Calculations on PbAl2ZrO6 in R32, rhombohedral with HSE06@PBE yield a computed E_g^dir of 4.236 eV.
Calculations on Fe2AlO4 spinel in Fd-3m, cubic ([001]–[110] shear strain: +1.2%) with PBEsol (remark: doubtful: the average over energy may be far from the value at the Fermi level itself, and can even change the other way) yield a spin polarization ratio near the Fermi energy of -71.65 %.